DFT results

When Hg3S2Se [P3m1] (at 2 GPa) is calculated with DFT-LDA, the min. optical phonon freq. at Γ (imag. as negative) is 16.68 cm-1.

We ran rev-vdW-DF2 on Cr2PBr2I [Pmm2] (spins alternating (010) planes) and found that its computed E_gap is 0.00 eV.

We ran DFT (PBEsol) on Ti3MoSi4 [Pmmm] (-2.25% biaxial strain in the (010) plane, other dimensions held) and found that its average distance from each atom to its closest neighbor is 2.503 angstrom, its minimum first-shell distance around Si is 2.493 angstrom and its maximum first-shell bond length around silicon is 2.842 angstrom.

We ran DFT (PBEsol) on AlBN2 [R3m] (+2% biaxial strain in the (0001) plane, other dimensions held) (remark: doubtful) and found that its direction-averaged hole mass mh (harmonic mean) is 0.653 mₑ.